DFT results

## Sn4InSb3Se10 [Pm]
GGA-PBEsol results
energy of mixing from Sn2Sb2Se5 and Sn2In2Se5 in the Cm structure: 4.657 meV/atom